r2SCAN+rVV10 run on Y10NiSb5 (Pmc2_1, no. 26) finished: magnetic moment = 0.1 μB/atom
r2SCAN run on Ag3Cl2F (I4/mmm, no. 139) finished: energy above hull = 15 meV/atom, cohesive energy = 2.81 eV/atom, density = 5.94 g/cm³
r2SCAN run on Ba3Cu2Au4 (C2/m, no. 12) finished: resistivity times mean free path along worst axis = 36.8 ×10⁻¹⁶ Ω m²
r2SCAN with spin–orbit coupling run on C8H8BrN3O2S (P-1) finished: valence spin splitting = 0.00 meV, valence spin splitting coefficient α = 0.00 eV Å, conduction spin splitting = 0.00 meV, conduction spin splitting coefficient α = 0.00 eV Å
r2SCAN+rVV10 run on Te (Pm-3m, no. 221) finished: absorption of a small sphere in water (400 to 700 nm) = 1.5 μm²/μm³, absorption of a small sphere in water (700 to 1350 nm) = 0.24 μm²/μm³
r2SCAN run on La8Co3Rh (Cm, no. 8) finished: mean Bader basin volume (La) = 36.0 Å³, mean Bader basin volume (Co) = 26.1 Å³, mean Bader basin volume (Rh) = 32.3 Å³
r2SCAN+rVV10 shifted to the HSE06 gap run on Rb2CdBr2Cl2 (I4/mmm, no. 139) finished: onset of direct absorption at 1 per μm = 4.39 eV, calculated onset above band gap = 0.28 eV, onset of direct absorption at 10 per μm = 5.22 eV, direct absorption at 589 nm = 0.00 per μm, efficiency of an ideal solar cell 0.5 μm thick by direct absorption = 0.0 %
r2SCAN run on KAg2SbS3 (P-1, no. 2) finished: elastic constant (C11) = 49.2 GPa, elastic constant (C12) = 20.4 GPa, elastic constant (C13) = 21.2 GPa, elastic constant (C22) = 41.6 GPa, elastic constant (C23) = 20.7 GPa, elastic constant (C33) = 39.3 GPa
r2SCAN shifted to the HSE06 gap run on SrAlRuO6 (P312) finished: refractive index at 589 nm (across c) = 1.66, refractive index at 589 nm (along c) = 2.79
HSE06 run on ZnSiO3 (Pbca) finished: calculated least direct gap = 5.54 eV, calculated band gap with spin-orbit coupling = 5.54 eV
r2SCAN run on SrLaON (P4/mmm, no. 123) finished: bulk over shear modulus = 1.69, longitudinal sound speed = 5.82 km/s, transverse sound speed = 3.35 km/s, mean sound speed = 3.72 km/s, Debye temperature = 422 K, minimum lattice thermal conductivity = 1.0 W/(m K)
r2SCAN run on CsAu2F7 (C2/c, no. 15) finished: field gradient Vzz (Cs) = -2.01 ×10²¹ V/m², field gradient's asymmetry (Cs) = 0.78, quadrupole coupling size (Cs) = 0.167 MHz, highest NQR line (Cs) = 0.033 MHz
r2SCAN+rVV10 run on Na6MgBr8 (Fm-3m, no. 225) finished: bulk modulus = 21 GPa
r2SCAN run on Cr3C (Pnma, no. 62) finished: states at the Fermi level per eV per atom of its element (Cr 3d) = 0.74, states at the Fermi level per eV per atom of its element (C 2p) = 0.063
r2SCAN shifted to the HSE06 gap with spin–orbit coupling run on Na2CaI2Br2 (C2/m) finished: onset of direct absorption at 1 per μm = 4.43 eV, calculated onset above band gap = 0.42 eV, onset of direct absorption at 10 per μm = 5.15 eV, direct absorption at 589 nm = 0.00 per μm, efficiency of an ideal solar cell 0.5 μm thick by direct absorption = 0.0 %
r2SCAN run on SrPdAuAl2 (P4/nmm, no. 129) finished: states at the Fermi level = 0.41 per eV per atom